{"compound": "monoclinic C₇H₈S", "space_group": "P2₁", "system": "+1.2% (010) biaxial strain", "method": "SCC-DFTB+LJ (tight binding)", "computed minimum direct band gap [eV]": 4.360}